unsupported 8-cation-layer HfO2 (100) slab cleaved from the tetragonal P42/nmc phase, orientation given for a 3.6 × 3.6 × 5.2 Å bulk cell, each surface carrying 5 adsorbed H2O per 37 Å² by r2SCAN+rVV10 (remark: not checked against measurements; it may have no barrier to the lower form; only metastable) => d_1,2 (cation layers numbered from the surface, mean of both surfaces) 1.595 Å, d_2,3 (cation layers numbered from the surface, mean of both surfaces) 1.907 Å, d_3,4 (cation layers numbered from the surface, mean of both surfaces) 1.752 Å, d_4,5 (cation layers numbered from the surface, mean of both surfaces) 1.805 Å